Simulation summary

r2SCAN+rVV10 (on a learned potential's structures, which DFT didn't relax again where its forces were small, with any size correction from that potential's own relaxations) run on Cs4PbCl6 (space group R-3c) finished: Em (Cl vacancy, 3D) = 0.54 eV
r2SCAN+rVV10 (on a learned potential's structures, which DFT didn't relax again where its forces were small, with any size correction from that potential's own relaxations) run on CsTl3Cl4 (space group Im-3m), ion: Cl, by: vacancy, directions: 3 finished: Em (Cl vacancy, 3D) = 0.24 eV
r2SCAN+rVV10 (on a learned potential's structures, which DFT didn't relax again where its forces were small, with any size correction from that potential's own relaxations) run on α-CsCl (space group Pm-3m), ion: Cl, by: vacancy, directions: 3 finished: Em (Cl vacancy, 3D) = 0.54 eV